HSE gives a Zr–La defect pair (Zr_Al–La_Al) in corundum (Al₂O₃) (charge +2, spin 1/2, about C1 symmetry) a sum of Al atomic spin populations of -0.02 electrons, a sum of La atomic spin populations of 0.03 electrons, a sum of O atomic spin populations of 0.99 electrons and a sum of Zr atomic spin populations of 0.00 electrons.